- FeTaO4 [Pca21]: DFT (r2SCAN) formation energy -2.5 eV per atom
- (011̄2)-oriented Ba1 Ge4 Sr1 surface [P3̄m1]: DFT (r2SCAN) work function 3.5 eV